1. MgMoRh2 [P4/mmm]: PET-OMat-S (machine-learned potential) bulk modulus B 163 GPa
2. K₂HfCl₂Br₄ [C2/m, #12]: DD-r2SCANH calculated energy band gap 6.01 eV